Simulation summary

With DD-r²SCAN, we obtain for the point defect Sc_Hf in ordered Hf0.5Zr0.5O2 [Pc, #7] (spin magnetic moments of 1 and 0 μB in charge states 0 and -1, respectively) (remark: the same atoms are lower as another defect; such values missed their lab check) a 1D effective phonon energy ħΩ, charge 0, 0/-1 CCD of 32 meV, a structural relaxation energy of the q = -1 state from the atomic positions of the q = 0 state of 1.35 eV, a Huang–Rhys factor on the q = -1 potential energy surface, starting from the q = 0 structure of 34, a 1D effective phonon energy ħΩ, charge -1, 0/-1 CCD of 35 meV and a PL FWHM (0 K, electron capture, initial charge 0) of 0.57 eV.

Calculations on Al on Si's site next to Cl on C's site in 4H-SiC [P63mc] (4H polytype, charge -1, spin 1/2, on the hexagonal site of C and the quasi-cubic site of Si, about C1 symmetry, nucleus: Si with 3 C at 1.83 to 1.84 Å, 1 Cl at 2.47 Å and 1 Si at 2.63 Å, with the most spin) with r²SCAN on HSE06 geometries (remark: the isotropic part lacks core polarization) yield an isotropic HFCC of ²⁹Si of -146 MHz and an axial component b of the ²⁹Si hyperfine tensor (A∥ = a + 2b) of -44.3 MHz.

With HSE06 on r²SCAN geometries, we obtain for an O atom (bonded to 3 Ga; 3.37 Å from the defect) at interstitial H (charge -1; as H on metal; nearest metals Ga at 1.5 Å, Ga at 2.7 Å, Ga at 2.8 Å, Ga at 3.2 Å and Zn at 3.4 Å) in amorphous GaZnO_x (Ga/Zn = 5/1) (remark: such values missed their lab check; a learned potential made the glass; usually not the lowest form at this charge) a ¹⁷O quadrupole coupling constant (C_Q) of 5.99 MHz.

With hybrid DFT (HSE06), we obtain for the Ta_Hf–Sr_Hf center in baddeleyite-type HfO2 (charge 0, spin 1/2, about C1 symmetry, nucleus: O with 1 O at 2.08 Å and 4 Hf at 2.19 to 2.46 Å, 2.08 Å from the atom with the most spin) a p-orbital spin population in the atom's PAW sphere of 0.362 electrons.